Calculated properties

When CdSbS₃ (#2) is calculated with r2SCAN+rVV10, the low-frequency dielectric constant is 33.1.